{"compound": "anatase TiO2", "space_group": "I4_1/amd", "system": "In_Ti", "method": "r2SCAN with HSE06 band edges", "remark": "such peaks were too low in GaN; this method missed its lab check on levels", "emission peak if radiative (electron capture at charge 0) [eV]": 1.71}
{"compound": "2H-WS2", "space_group": "P6_3/mmc", "system": "Ti_i", "method": "r2SCAN+rVV10 with HSE06 band edges", "remark": "a lower state may be missing; such peaks were too low in GaN", "emission peak if radiative (hole capture at charge +1) [eV]": 0.81}
{"compound": "Dy2O3", "space_group": "Ia-3", "system": "Zr on Dy's site, on the 8a site with 6 O neighbours at a mean 2.28 Å", "method": "r2SCAN with HSE06 band edges + a polaron self-interaction correction", "remark": "such peaks were too low in GaN; this method missed its lab check on levels", "emission peak if radiative (hole capture at charge 0) [eV]": 3.48}
{"compound": "zinc-blende BP", "space_group": "F-43m", "system": "interstitial Co", "method": "r2SCAN with HSE06 band edges", "remark": "a lower state may be missing; such peaks were too low in GaN", "emission peak if radiative (electron capture at charge +1) [eV]": 0.91}
{"compound": "CaF2", "space_group": "Fm-3m", "system": "Ni_i", "method": "r2SCAN with HSE06 band edges", "remark": "a lower state may be missing; an unsure finite-size correction; such peaks were too low in GaN", "emission peak if radiative (electron capture at charge +2) [eV]": 2.83}
{"compound": "4H-SiC", "system": "Sr_C, substitutional site 2a, coordination number 4 with Si ligands, mean bond length at the site 1.89 Å", "method": "r2SCAN with HSE06 band edges", "remark": "a lower state may be missing; an unsure finite-size correction; such peaks were too low in GaN", "emission peak if radiative (hole capture at charge +2) [eV]": 1.34}
{"compound": "BN", "space_group": "F-43m", "system": "La_B", "method": "r2SCAN with HSE06 band edges", "remark": "not converged with the cell's size; such peaks were too low in GaN", "emission peak if radiative (electron capture at charge +1) [eV]": 3.89}
{"compound": "ferroelectric orthorhombic ZrO2", "system": "C_i", "method": "r2SCAN with HSE06 band edges", "remark": "a lower state may be missing; such peaks were too low in GaN", "emission peak if radiative (hole capture at charge +3) [eV]": 1.05}
{"compound": "2H-WSe2", "space_group": "P6_3/mmc", "system": "Rh_W", "method": "r2SCAN+rVV10 with HSE06 band edges", "remark": "such peaks were too low in GaN", "emission peak if radiative (hole capture at charge -1) [eV]": 0.70}
{"compound": "β-Ga2O3", "space_group": "C2/m", "system": "Li on Ga's site, on the 4i site with 4 O neighbours at a mean 1.85 Å", "method": "r2SCAN with HSE06 band edges + a polaron self-interaction correction", "remark": "a lower state may be missing; such peaks were too low in GaN", "emission peak if radiative (electron capture at charge -1) [eV]": 0.83}
{"compound": "CuAu-I GaAlAs2", "system": "W_i, chemically ordered alloy", "method": "r2SCAN with HSE06 band edges", "remark": "a lower state may be missing; such peaks were too low in GaN", "emission peak if radiative (electron capture at charge +1) [eV]": 0.80}
{"compound": "B-Ta2O5", "system": "Au_i", "method": "r2SCAN with HSE06 band edges", "remark": "a lower state may be missing; such peaks were too low in GaN", "emission peak if radiative (electron capture at charge +3) [eV]": 1.47}
{"compound": "cubic Y2O3", "space_group": "Ia-3", "system": "Pd_Y, substitutional site 8a, coordination number 6 with O ligands, mean bond length at the site 2.28 Å", "method": "r2SCAN with HSE06 band edges", "remark": "such peaks were too low in GaN", "emission peak if radiative (electron capture at charge 0) [eV]": 1.63}
{"compound": "rhombohedral AlF3", "system": "S_F", "method": "r2SCAN with HSE06 band edges", "remark": "such peaks were too low in GaN; this method missed its lab check on levels", "emission peak if radiative (hole capture at charge -1) [eV]": 5.03}
{"compound": "cuprite Cu2O", "system": "Al_Cu", "method": "r2SCAN with HSE06 band edges", "remark": "such peaks were too low in GaN", "emission peak if radiative (hole capture at charge 0) [eV]": 1.15}
{"compound": "HfZrO4", "space_group": "P-1", "system": "B on O's site, an ordered alloy, on the 2i site with 1 Hf + 2 Zr + 1 O neighbours at a mean 2.20 Å", "method": "r2SCAN with HSE06 band edges", "remark": "such peaks were too low in GaN", "emission peak if radiative (electron capture at charge +4) [eV]": 1.02}
{"compound": "B-Nb2O5", "space_group": "C2/c", "system": "interstitial Ru", "method": "r2SCAN with HSE06 band edges", "remark": "a lower state may be missing; an unsure finite-size correction; a charge may not be stable; such peaks were too low in GaN", "emission peak if radiative (electron capture at charge +4) [eV]": 1.42}
{"compound": "macedonite (PbTiO3)", "system": "As_Pb", "method": "r2SCAN with HSE06 band edges", "remark": "such peaks were too low in GaN; this method missed its lab check on levels", "emission peak if radiative (hole capture at charge 0) [eV]": 2.22}
{"compound": "β-Si3N4", "space_group": "P63/m", "system": "interstitial P", "method": "r2SCAN with HSE06 band edges", "remark": "a lower state may be missing; such peaks were too low in GaN", "emission peak if radiative (hole capture at charge -1) [eV]": 2.43}
{"compound": "MgAl2O4 spinel", "space_group": "Fd-3m", "system": "La on Al's site", "method": "r2SCAN with HSE06 band edges + a polaron self-interaction correction", "remark": "such peaks were too low in GaN", "emission peak if radiative (electron capture at charge +1) [eV]": 5.17}
{"compound": "ScAl7N8", "space_group": "Cm", "system": "As_Al, chemically ordered alloy, 2a site, 4 N neighbors, mean bond length 1.91 Å", "method": "r2SCAN with HSE06 band edges", "remark": "such peaks were too low in GaN", "emission peak if radiative (hole capture at charge 0) [eV]": 2.00}
{"compound": "bromellite (BeO)", "system": "C_Be", "method": "r2SCAN with HSE06 band edges", "remark": "such peaks were too low in GaN", "emission peak if radiative (hole capture at charge 0) [eV]": 2.22}
{"compound": "YAG (Y3Al5O12)", "space_group": "Ia-3d", "system": "Ta_Al, substitutional site 16a, coordination number 6 with O ligands, mean bond length at the site 1.92 Å", "method": "r2SCAN with HSE06 band edges", "remark": "such peaks were too low in GaN", "emission peak if radiative (hole capture at charge +1) [eV]": 3.47}
{"compound": "As2Se3", "space_group": "C2/m", "system": "O_i", "method": "r2SCAN+rVV10 with HSE06 band edges", "remark": "a lower state may be missing; such peaks were too low in GaN; this method missed its lab check on levels", "emission peak if radiative (electron capture at charge -1) [eV]": 0.47}
{"compound": "GaAl7N8", "space_group": "Cm", "system": "Hf on Ga's site, an ordered alloy", "method": "r2SCAN with HSE06 band edges + a polaron self-interaction correction", "remark": "such peaks were too low in GaN; this method missed its lab check on levels", "emission peak if radiative (hole capture at charge 0) [eV]": 3.86}
{"compound": "YAl3N4", "space_group": "Cm", "system": "C_N, ordered alloy, lattice site 2a, coordination shell Al ×2, Y ×2 at avg. 1.99 Å", "method": "r2SCAN with HSE06 band edges", "remark": "such peaks were too low in GaN; this method missed its lab check on levels", "emission peak if radiative (hole capture at charge -1) [eV]": 1.69}
{"compound": "In3AlAs4", "space_group": "P-43m", "system": "Si_i, chemically ordered alloy", "method": "r2SCAN+rVV10 with HSE06 band edges", "remark": "a lower state may be missing; the guest may have taken a host atom's site; an unsure finite-size correction; such peaks were too low in GaN", "emission peak if radiative (electron capture at charge +4) [eV]": 0.55}
{"compound": "Pb2ZrTiO6", "space_group": "R3m", "system": "vanadium (V, which isn't a vacancy) on Zr's site", "method": "r2SCAN with HSE06 band edges", "remark": "such peaks were too low in GaN; this method missed its lab check on levels", "emission peak if radiative (hole capture at charge 0) [eV]": 1.18}
{"compound": "zircon (ZrSiO4)", "system": "H_O", "method": "r2SCAN with HSE06 band edges", "remark": "the carriers may be the host's own; such peaks were too low in GaN; this method missed its lab check on levels", "emission peak if radiative (hole capture at charge -1) [eV]": 3.30}
{"compound": "Al7BN8", "space_group": "Cm", "system": "Mo on B's site, an ordered alloy", "method": "r2SCAN with HSE06 band edges", "remark": "such peaks were too low in GaN", "emission peak if radiative (hole capture at charge 0) [eV]": 2.66}
{"compound": "rutile GeO2", "space_group": "P4_2/mnm", "system": "As_O", "method": "r2SCAN with HSE06 band edges", "remark": "such peaks were too low in GaN; this method missed its lab check on levels", "emission peak if radiative (hole capture at charge -1) [eV]": 2.63}
{"compound": "bixbyite In2O3", "system": "La_In, 24d Wyckoff site with 6 oxygen neighbors, average site–O distance 2.19 Å", "method": "r2SCAN with HSE06 band edges + a polaron self-interaction correction", "remark": "a charge may not be stable; such peaks were too low in GaN", "emission peak if radiative (electron capture at charge +1) [eV]": 1.36}